Computed values

r2SCAN+rVV10 shifted to the HSE06 gap predicts that monoclinic C14H18O7 (P21) has a refractive index at 589 nm (at 15° from a) of 1.60, a refractive index at 589 nm (along b) of 1.64 and a refractive index at 589 nm (at 27° from c) of 1.73.

r2SCAN+rVV10 shifted to the HSE06 gap predicts that Cs3AtO4 (Imm2) has a refractive index at 589 nm (along a) of 1.89, a refractive index at 589 nm (along b) of 2.01 and a refractive index at 589 nm (along c) of 1.83.